{"compound": "Cr₃Co intermetallic", "space_group": "Pmmm", "method": "MEAM (force field)", "volume [Å³/atom]": 11.7}
{"compound": "HfTiS4", "space_group": "Imma", "method": "GGA-PBEsol", "remark": "doubtful: the cell and its end members may not have kept one structure", "ΔE_mix vs. Fd3̄m TiS₂ and Fd3̄m HfS₂ [meV per atom]": 12.28}
{"compound": "ZrTiCN", "space_group": "R3m", "method": "r2SCAN meta-GGA", "electron-phonon resistivity at 300 K [μΩ·cm]": 15.7}
{"compound": "indium aluminum oxide InAlO₃", "space_group": "R3c", "method": "HSE06 hybrid DFT", "calculated band-gap energy [eV]": 4.12}
{"compound": "K₂Cs₂H₃Br", "space_group": "Pmmm", "method": "GGA-PBEsol", "bulk modulus K [GPa]": 12}
{"compound": "NbWMo₄ intermetallic", "space_group": "P1̄", "method": "vdW-DF2", "calculated band-gap energy [eV]": 0.00}
{"compound": "calcium manganese phosphide CaMn₂P₂", "space_group": "P3̄m1", "method": "HSE06 hybrid DFT", "remark": "doubtful", "volume [Å³/atom]": 21.1}
{"compound": "PdSbAs", "space_group": "Pmn21", "system": "-0.8% biaxial strain in the (001) plane", "method": "r2SCAN+SOC", "calculated band-gap energy [eV]": 0.00}
{"compound": "potassium lanthanum niobium oxide KLa₂NbO₆", "space_group": "C2/m", "system": "(001)-plane biaxial strain: +1%", "method": "PET-MAD-S 1.6 (machine-learned potential)", "energy relative to the unstrained structure [meV per atom]": 1.779, "mean in-plane stress (negative in compression) [GPa]": 1.786}
{"compound": "ordered Al₀.₅In₀.₅Te", "space_group": "Cm", "method": "PET-OMat-S (machine-learned potential)", "volume [Å³/atom]": 29.3}
{"compound": "Al4C2SSe", "space_group": "I-4", "method": "GGA-PBEsol", "volume [Å³/atom]": 15.8}
{"compound": "CrVO4-type InPO₄", "method": "GGA-PBEsol", "remark": "without LO-TO splitting", "maximum zone-center phonon frequency (no LO-TO splitting) [cm⁻¹]": 1086}
{"compound": "Sn₂Te₂Se", "space_group": "C2/m", "method": "HSE06 hybrid DFT", "calculated band-gap energy [eV]": 0.00}
{"compound": "LaTiNi₂ intermetallic", "space_group": "Amm2", "method": "optB86b-vdW", "Fermi-surface average of vF [10⁵ m/s]": 2.343}
{"compound": "CuAgPS₄", "space_group": "I4̄", "method": "HSE06 hybrid DFT", "calculated band-gap energy [eV]": 0.00}
{"compound": "Ti2W2C3", "space_group": "C2/m", "method": "GGA-PBEsol", "lowest optical-branch frequency at the BZ center (negative for an imaginary mode) [cm⁻¹]": 140.8}